First-principles data

According to r2SCAN+rVV10, Bi<sub>2</sub>Sb<sub>2</sub>Te<sub>3</sub> [R-3m] (remark: metallic, and in good metals electrons carry most of the heat) has a K/μ of 1.71, a longitudinal speed of sound of 2.91 km/s, a transverse acoustic velocity of 1.67 km/s, an average speed of sound of 1.85 km/s, a Debye temperature θ<sub>D</sub> of 171 K and a minimum lattice thermal conductivity of 0.34 W/m-K.

At the DFT-r2SCAN level, K<sub>2</sub>(H<sub>6</sub>TeO<sub>6</sub>)(SeO<sub>4</sub>) [C2/c] shows a K/μ of 2.34, a longitudinal speed of sound of 3.69 km/s, a transverse acoustic velocity of 1.93 km/s, an average speed of sound of 2.16 km/s, a Debye temperature θ<sub>D</sub> of 278 K and a minimum lattice thermal conductivity of 0.79 W/m-K.